Simulation summary

compound & space group & theory & result \\
\hline
Mn-Cu-Al compound Mn$_2$CuAl & P4mm, No. 99 & r2SCAN & interband ε$_2$ at 0.5 eV 60; interband ε$_2$ at 0.75 eV 52; interband ε$_2$ at 1 eV 42; interband ε$_2$ at 1.25 eV 28; interband ε$_2$ at 1.5 eV 20; interband ε$_2$ at 2 eV 18 \\
V-Fe-Zn compound VFe$_2$Zn & Fm-3m, No. 225 & r2SCAN & interband ε$_2$ at 3 eV 16; interband ε$_2$ at 5 eV 7.6 \\